Calculations on wurtzite ZnS with Ca on 33.3% of the cation sites (stress-free, one quasi-random Zn32Ca16S48 cell) with r²SCAN+rVV10 yield a mean Z*⊥(Zn), perpendicular to c of 1.97 e, a Z*33(Zn), mean, with axis 3 along c of 1.99 e, a mean Z*⊥(Ca), perpendicular to c of 2.18 e, a Z*33(Ca), mean, with axis 3 along c of 2.40 e, a mean Z*⊥(S), perpendicular to c of -2.04 e and a Z*33(S), mean, with axis 3 along c of -2.13 e. Calculations on w-ZnO with 4.17% Ce and 4.17% compensating vacancies on the cation sublattice (fully relaxed, single Zn44Ce2O48 SQS) with r²SCAN+rVV10 yield a mean Z*⊥(Zn), perpendicular to c of 2.08 e, a Z*33(Zn), mean, with axis 3 along c of 2.14 e, a mean Z*⊥(Ce), perpendicular to c of 4.70 e, a Z*33(Ce), mean, with axis 3 along c of 5.27 e, a mean Z*⊥(O), perpendicular to c of -2.10 e and a Z*33(O), mean, with axis 3 along c of -2.18 e.